Computed values

Formula & System & Method & ¹⁴N quadrupole coupling constant e²qQ/h [MHz] & N↑ − N↓ in the atom's Voronoi cell [electrons] \\
\hline
beta-Si₃N₄ & substitutional Pt impurity at the Si site, charge -3, spin 1/2, about C1 symmetry, nucleus: N with 2 Si at 1.64 to 1.67 Å and 1 Pt at 2.00 Å, 2.0 Å from the atom with the most spin & r²SCAN on HSE06 geometries & -1.86 & 0.036 \\